Calculated properties

With r2SCAN+rVV10, we obtain for α-Li2O(111) on a tetragonal Bi2O2Se(112) substrate a W_sep of 0.85 J/m^2, a shortest interfacial contact distance of 1.81 angstrom and an interface dipole potential of -1.17 eV.

Calculations on I4/mmm K2HgO2(001) on R-3m CaCN2(01-12) with r2SCAN+rVV10 yield a W_sep of 0.35 J/m^2, a shortest interfacial contact distance of 2.39 angstrom and an interface dipole potential of -1.19 eV.

Calculations on cubic LiCl(100) on a cubic Ge(100) substrate with r2SCAN+rVV10 yield a W_sep of 0.23 J/m^2, a shortest interfacial contact distance of 2.85 angstrom and an interface dipole potential of -0.25 eV.

With r2SCAN+rVV10, we obtain for Rh(111) on YF3(111) (β-YF3 structure) (remark: this method failed a lab check: a work of adhesion's change between two substrates) a W_sep of 0.71 J/m^2, an effective work of adhesion min(W_sep, 2γ_metal) of 0.71 J/m^2 and a Young–Dupré contact angle of 137 degrees.

With r2SCAN+rVV10, we obtain for trigonal SnS2(0001) on a high-temperature BaGeO3(001) substrate a W_sep of 0.28 J/m^2, a shortest interfacial contact distance of 3.01 angstrom and an interface dipole potential of 0.34 eV.

Calculations on the Cr(110)/SiO2(100) (rutile structure) interface with r2SCAN+rVV10 (remark: the interface didn't stay intact; this method failed a lab check: a work of adhesion's change between two substrates) yield a W_sep of 1.11 J/m^2, an effective work of adhesion min(W_sep, 2γ_metal) of 1.11 J/m^2 and a Young–Dupré contact angle of 130 degrees.

With r2SCAN+rVV10, we obtain for A15 W(100) on a B1 TbTe(100) substrate a W_sep of 2.15 J/m^2, a shortest interfacial contact distance of 2.81 angstrom and a contact potential difference Φ(W) − Φ(TbTe) of 1.96 eV.

Calculations on Ce(111) on B-ended YB2(0001) (aluminium diboride structure) with r2SCAN+rVV10 yield a W_sep of 5.96 J/m^2, an effective work of adhesion min(W_sep, 2γ_metal) of 2.87 J/m^2, a Young–Dupré contact angle of 0 degrees and a film–substrate separation of 1.97 angstrom.

With r2SCAN+rVV10, we obtain for orthorhombic Sc2Se3(001) on a cubic ZnS(110) substrate a W_sep of 1.09 J/m^2, a shortest interfacial contact distance of 2.44 angstrom and an interface dipole potential of -0.41 eV.

Calculations on tetragonal Zr2Ni(211) on a hexagonal TaSi2(10-10) substrate with r2SCAN+rVV10 yield a W_sep of 4.45 J/m^2, a shortest interfacial contact distance of 2.16 angstrom and a contact potential difference Φ(Zr2Ni) − Φ(TaSi2) of 0.24 eV.

Calculations on P21/c Pb2O3(10-2) on Cmc21 Mg2PN3(100) with r2SCAN+rVV10 yield a W_sep of 1.34 J/m^2, a shortest interfacial contact distance of 1.95 angstrom and an interface dipole potential of 0.81 eV.

With r2SCAN+rVV10, we obtain for P6/mmm YCu5(10-10) on Fm-3m HoS(100) a W_sep of 1.77 J/m^2, a shortest interfacial contact distance of 2.35 angstrom and a contact potential difference Φ(YCu5) − Φ(HoS) of 1.93 eV.

With r2SCAN+rVV10, we obtain for Pnnm RuAs2(010) on F-43m AlP(110) a W_sep of 1.76 J/m^2, a shortest interfacial contact distance of 2.48 angstrom and an interface dipole potential of -0.29 eV.

Calculations on cubic TaC(100) on a hexagonal MoTe2(0001) substrate with r2SCAN+rVV10 (remark: this method failed a lab check: work of separation) yield a W_sep of 0.82 J/m^2.

With r2SCAN+rVV10, we obtain for cubic ScSb(100) on a face-centered cubic Au(100) substrate a W_sep of 1.86 J/m^2, a shortest interfacial contact distance of 2.95 angstrom and a contact potential difference Φ(ScSb) − Φ(Au) of -0.87 eV.

With r2SCAN+rVV10, we obtain for R-3m Bi2Te3(0001) on Cmc21 Ge2ON2(110) a W_sep of 0.49 J/m^2, a shortest interfacial contact distance of 2.70 angstrom and an interface dipole potential of -1.19 eV.